compound	symmetry	system	method	result
barium zinc germanide (Ba2Zn6Ge3)	No. 189	-	isotropic Eliashberg theory in r²SCAN	isotropic Eliashberg Tc (r2SCAN, SOC-corrected where applicable) 2.0 K
(11-22) intermetallic Ta2Ni3Ga surface	No. 194	-	r²SCAN	surface formation energy 2.47 J/m²
manganese gallium carbide (Mn6Ga2C)	No. 225	-	r²SCAN	ΔHf -0.16 eV atom⁻¹
potassium manganese selenide (KMn4Se8)	No. 166	(0001) surface plane	r²SCAN	surface formation energy 0.14 J/m²